{"compound": "the reaction Ti(CH3)Cl3* + Si* → Ti(CH3)Cl2* + SiCl* on Si-terminated C49-TiSi2(021) (axes a < c < b)", "method": "harmonic transition-state theory on r²SCAN+rVV10//rev-vdW-DF2", "remark": "the same calculation in rev-vdW-DF2 missed its lab check on barriers; the surface itself rearranges", "log10 of the backward rate constant in site⁻¹ s⁻¹ at 300 °C and unit coverages": -1.5}
{"compound": "dissociation of adsorbed SiCl₄ into adsorbed SiCl₃ and Cl on Mo(111)", "method": "harmonic transition-state theory on RPBE//rev-vdW-DF2", "remark": "it probably has a faster way to split; no saddle, as the path falls straight to the products; a reactant or product has no intact minimum; further bonds break past the saddle", "log10 of the backward rate constant in site⁻¹ s⁻¹ at 300 °C and unit coverages": 1.1}
{"compound": "reaction Co(tmeda)Cl* → CoCl* + tmeda* on Co/Si-terminated CoSi(100) precovered with 15.4 Si per nm²", "system": "1.56 nm² cell, tmeda: tetramethylethylenediamine", "method": "harmonic transition-state theory on r²SCAN+rVV10//rev-vdW-DF2", "remark": "the same calculation in rev-vdW-DF2 missed its lab check on clean surfaces' barriers; the surface itself rearranges; the layer rearranges into a higher form than its reference, and a lower one may exist; an adsorbed state may be short-lived; the saddle has no imaginary mode on a rigid slab; the layer is metastable; a lower path, on which other bonds change too, may exist; DFT didn't follow the whole path; the saddle is mainly another motion than the bond's breaking; the slab's lower magnetic state isn't used", "log10 of the backward rate constant in site⁻¹ s⁻¹ at 300 °C and unit coverages": 5.2}
{"compound": "surface reaction Mo(NH₂)I(ads) → Mo(NH₂)(ads) + I(ads) on the Mo/N-terminated (001) plane of β-Mo₂N", "method": "harmonic transition-state theory on optB88-vdW//rev-vdW-DF2", "remark": "the same calculation in rev-vdW-DF2 missed its lab check on barriers", "log10 of the backward rate constant in site⁻¹ s⁻¹ at 300 °C and unit coverages": 11.6}